Calculated properties

[ωB97M(2) with measured sublimation enthalpies and rev-vdW-DF2's formation energy of the solid] reaction Co(iPr-dad)2(g) + 8 SiH2Cl2(g) → CoSi2(s) + 6 SiCl2(g) + 6 C2H2(g) + 4 HCN(g) + 14 H2(g) + 4 HCl(g), iPr-dad: 1,4-diisopropyl-1,4-diazabutadiene (remark: the same calculation in ωB97M-V missed its lab check): reaction enthalpy at 298 K = 31.05 eV
[DFT-r2SCAN] C (Fd-3m), Ir on C's site, net spin 1 μB at charge 0 and 0 μB at charge -1: mass-weighted lattice relaxation ΔQ between the 0 and -1 charge states = 1.73 amu^½ Å, ΔR_max between charge states 0 and -1 = 0.11 Å
[rev-vdW-DF2] Bi6 cluster on freestanding monolayer MoS2 with one in 16 top S atoms missing, lowest-lying isomer found, unreacted with the support (remark: the same calculation in r2SCAN+rVV10 missed its lab check; each separated part has a vacancy of its own): Eb = [n E_adatom/slab − E_cluster/slab − (n − 1) E_slab]/n = -0.52 eV, energy cost of splitting off one atom as an isolated adatom = -0.36 eV, energy cost of dividing into two surface-bound clusters with 4 and 2 atoms = 1.07 eV, energy cost of dividing into two surface-bound clusters with 3 and 3 atoms = 1.80 eV
[DFT-r2SCAN] Y,P-codoped polar orthorhombic HfO2 (Pca2₁) with 3.12% Y and 3.12% P on the cation sites, stress-free, Hf30YPO64 SQS supercell, one configuration: mean static relative permittivity at constant strain = 22.1, εaa(0) at fixed strain, a being the long axis = 19.2, low-frequency dielectric constant along [010], clamped cell = 23.5, polar-axis (c) static dielectric constant, strain-clamped = 23.8
[HSE06 on r²SCAN geometries] amorphous In-Ga oxide (In:Ga = 1:2), O atom (bonded to 3 Ga; 3.04 Å from the defect) at an O vacancy (charge 0; the missing O was bonded to 2 In and 2 Ga; nearest metals Ga at 1.5 Å, In at 1.8 Å, In at 2.2 Å, Ga at 2.5 Å and Ga at 3.7 Å) (remark: such values missed their lab check; a learned potential made the glass): nuclear quadrupole coupling constant C_Q of ¹⁷O = 5.52 MHz
[binary-encounter-Bethe (BEB) theory on Hartree-Fock orbitals with an ωB97M-V threshold] gaseous MgCpCl, name: chloro(cyclopentadienyl)magnesium (remark: this method missed its lab check): peak electron-impact total ionization cross section (TICS) = 16.0 Å²
[r²SCAN+rVV10] T-phase (P42/nmc) Hf0.5Zr0.5O2 (101) film with 2 layers of metal ions and vacuum on both sides, planes indexed in a 3.6 × 3.6 × 5.2 Å lattice, alternating hafnium and zirconium planes, 2 F replacing oxygen at each of 4 site(s) per 45 Å² per face (remark: not checked against measurements; the film left that phase as it relaxed, and what it became depends on the search): mean cation–O bond length for 3-coordinate O on the lower-vacuum-level side = 2.09 Å, mean Bader charge on O atoms coordinated by 3 cations on the lower-vacuum-level face = -1.30 e
[DD-PBE0] N-for-O substitution in amorphous In-Ga oxide with 1 In to every 5 Ga, average over sites (remark: a learned potential made the glass; not checked against measurements, and a related check on crystals missed; a single hole may be bound too weakly): transition level ε(+/0) measured down from the CBM = 1.84 eV, transition level ε(0/−) measured down from the CBM = 1.60 eV, transition level ε(+/0) measured from the VBM = 2.50 eV, transition level ε(0/−) measured from the VBM = 2.74 eV
[ωB97M-V/SMD//B3LYP-D4] Si-N bond breaking by acid hydrolysis (H3O⁺ in water, Si3N4 cluster model SiF3-NHSiH3), plus 2 explicit H2O, etchant conc. 1 M, proceeding associatively (remark: this method missed its lab check): relative electronic energy of intermediate 3 (adduct, separated reactants as zero) = -85.4 kJ mol⁻¹, electronic energy of the fourth transition state relative to the separated reactants (Si-O breaks and H transfer) = -43.3 kJ/mol, electronic energy of INT4 (adduct) relative to the separated reactants = -65.6 kJ mol⁻¹, electronic energy of the fifth transition state relative to the separated reactants (Si-N breaks and 2 H transfers) = -26.4 kJ/mol, electronic energy of the post-reactive complex measured from the reactants at infinite separation = -93.9 kJ mol⁻¹
[harmonic transition-state theory on r²SCAN+rVV10//rev-vdW-DF2] decomposition of AlI3* to AlI2* + I* over Al/Co-terminated CoAl(110) in the presence of preadsorbed atomic chlorine (6.6 atoms/nm²), slab area 0.91 × 10⁻¹⁴ cm² per cell (remark: the same calculation in rev-vdW-DF2 missed its lab check on clean surfaces' barriers; the saddle has no imaginary mode on a rigid slab; the layer rearranges into a higher form than its reference, and a lower one may exist; any barrier to entering the layer is left out; the slab's lower magnetic state isn't used; may be too fast, as any rise to the separated fragments isn't counted): base-10 logarithm of the reaction probability per incident gas molecule at 300 °C, if not blocked by the layer = -0.1
[DFT-r2SCAN] diamond (space group Fd-3m) doped with 0.781 at.% substitutional boron on carbon sites (1.4×10²¹ atoms/cm³), periodic dopants in charge state q = 0, undoped lattice parameters from r2SCAN, w/o SOC (remark: not checked against measurements): hole–dopant coupling strength (RMS matrix element × cell volume, Δk = 0.76 Å⁻¹, 0.51 eV from the VBM) = 21 eV Å³
[transition-state theory on rev-vdW-DF2//r²SCAN+rVV10] α-cristobalite SiO2(101) with an F coverage of 4.9 nm⁻², ligand transfer F* + CF3COOH → CF3COO* + HF, which hands CF3COO to a top Si atom (originally bonded to 3 O and 1 F), periodic surface cell, 1.63 nm² in area (remark: r2SCAN+rVV10 missed its lab check on barriers): log10 r (r in s⁻¹ per free site) from the gas phase at 1 Torr, 150 °C = -9.4, log10 r (r in s⁻¹ per free site) from the gas phase at 1 Torr, 250 °C = -7.6, log10 r (r in s⁻¹ per free site) from the gas phase at 1 Torr, 350 °C = -6.4, log10 of the unimolecular rate constant in s⁻¹ at 150 °C, adsorbed state to transition state = -1.5, log10 of the unimolecular rate constant in s⁻¹ at 250 °C, adsorbed state to transition state = 1.0, log10 of the unimolecular rate constant in s⁻¹ at 350 °C, adsorbed state to transition state = 2.7
[ωB97M-V//ωB97X-D3(BJ)] gas-phase reaction W(CH3)5(NH2) + NH3 → W(CH3)4(NH2)2 + CH4 (remark: this method missed its lab check on activation energies): enthalpy barrier at 298 K with respect to the free reactants on the singlet potential energy surface = 55.0 kJ mol⁻¹
[HSE06 on r²SCAN geometries] Ga-Zn-O in the amorphous phase (Ga:Zn at. ratio 5:1), O atom (bonded to 3 Ga; 3.45 Å from the defect) at an O vacancy (charge 0; the missing O was bonded to 3 Ga; nearest metals Ga at 1.5 Å, Ga at 1.6 Å, Ga at 2.3 Å, Ga at 3.4 Å and Ga at 3.4 Å) (remark: such values missed their lab check; a learned potential made the glass): nuclear quadrupole coupling constant C_Q of ¹⁷O = 3.57 MHz
[r²SCAN+rVV10//rev-vdW-DF2] reaction CoCp(CO)2(g) + 9/2 chd(g) → Co(s) + 9/2 C6H6(g) + 5/2 C2H4(g) + 2 CO(g) + 2 H2(g), chd: 1,3-cyclohexadiene (remark: this method missed its lab check, putting depositions too far uphill): reaction energy from total electronic energies = 0.88 eV, ΔrG at 200 °C, pi = 1 bar for every gas = -3.29 eV, ΔrG at 300 °C, pi = 1 bar for every gas = -4.02 eV, ΔrG at 400 °C, pi = 1 bar for every gas = -4.76 eV
[rev-vdW-DF2] the reaction Ti(N(CH3)2)4(g) + 2 SiH4(g) → TiSi2(s) + 4 HCN(g) + 6 H2(g) + 4 CH4(g) (remark: this method missed its lab check, putting depositions too far uphill): reaction energy from total electronic energies = 4.96 eV, ΔrG at 200 °C, pi = 1 bar for every gas = -3.09 eV, ΔrG at 300 °C, pi = 1 bar for every gas = -4.53 eV, ΔrG at 400 °C, pi = 1 bar for every gas = -5.98 eV
[r²SCAN-D4//ωB97X-D3(BJ)] product complex of the gas-phase abstraction Mo((CH3)3CN)2Cl2 + CH3 → Mo((CH3)3CN)2Cl + CH3Cl, doublet spin state (remark: not checked against measurements): enthalpy at 298 K with respect to the infinitely separated reactants = 44.4 kJ mol⁻¹
[r²SCAN+rVV10] Ge(100)-(2×1):H with one H per dimer atom, etch step (*Ge)2(*GeH)Ge• + Cl2(g) → (*Ge)2(*GeH)GeCl + Cl(g) (the dangling bond taking Cl from Cl2), simulation box with 1.28 nm² in-plane area (remark: without the halogen atom's spin-orbit coupling): ZPE(adsorbed reactant state) − ZPE(separated reactants) = 0.01 eV
[ωB97M-V//ωB97X-D3(BJ)] the gas-phase dissociation Cr(C2Me2)(CO)4⁺ → Cr(C2Me2)(CO)3⁺ + CO, C2Me2: 2-butyne (remark: not checked against measurements; far from the other functionals; a ground state's spin is unsure): dissociation energy D_0 = 0.65 eV
[PBEsol ΔSCF on r²SCAN+rVV10 geometries] amorphous Al2O3 surface with F at an areal density of 7.2 atoms/nm², Cl atom (bonded to Si, and to Al of the surface) of intact adsorbed SiHCl3, at a coverage of 0.90/nm² (remark: not checked against measurements; one small patch, and a learned potential made the glass; the surface is metastable, as it has a lower form; at best metastable, as a reacted form is lower): chemical shift ΔEb of the chlorine 2p3/2 binding energy relative to chlorine bonded to silicon in SiHCl3 vapour = 0.34 eV
[HSE06 on r²SCAN+rVV10 geometries] HfO2:Lu (6.25 cat%) in the monoclinic P21/c phase with compensating V_O on 1.56% of sites, film constrained in plane to the (001) net of the polar phase, biaxially strained by -2%, own lowest-energy orientation, alloy modeled by one Hf30Lu2O63 SQS (remark: not checked against measurements): offset of the highest occupied level from that of the polar Pca2_1 film, aligned at the anions = -0.13 eV, conduction band minimum relative to that of the polar Pca21 film (aligned at the anions) = 0.13 eV
[DFT-r2SCAN] amorphous In-Ga-Zn-O (In:Ga:Zn = 10:1:1), O atom (bonded to 3 In; 3.99 Å from the defect) at interstitial H (charge +1; as a hydroxyl; nearest metals In at 2.5 Å, In at 2.6 Å, In at 2.6 Å, In at 2.8 Å and In at 3.1 Å) (remark: such values missed their lab check; a learned potential made the glass; includes a lasting rearrangement of the glass): nuclear quadrupole coupling constant C_Q of ¹⁷O = 3.15 MHz, quadrupole asymmetry parameter η = 0.44
[r²SCAN+rVV10] amorphous GeSe2, reaction Se-Se + H2 → Se-H + H-Se of one molecule with one Se-Se bond, at one 2.31 Å bond picked for a low transition state and for a low product, with the attacked Se bonded to 1 Se and 1 Ge, and the leaving Se to 1 Se and 1 Ge at an angle of 100° to the bond, at the transition state (remark: a learned potential made the glass; other bonds change too; the highest of 2 saddles; a higher saddle may lie on the way): imaginary frequency ωi of the unstable mode in an otherwise rigid glass = 102 1/cm, r(Se_attacked···Se_leaving) = 4.66 Å, d(Se–H) between the attacked atom and the attacking atom from the molecule = 1.94 Å, d(H_attacking–H_transferred) = 0.88 Å, interatomic distance between the departing Se and the migrating H = 1.91 Å
[DFT-HSE06] hafnon (HfSiO4), fluorine-fluorine pair (F_O–F_O), charge +1, spin 1/2, about C2 symmetry, nucleus: O with 1 Si at 1.63 Å and 2 Hf at 2.13 to 2.24 Å, 3.41 Å from the atom with the most spin, mean of 2 alike (remark: this charge is never the stable one): net p-electron spin within the atom's projector augmented-wave sphere = 0.010 electrons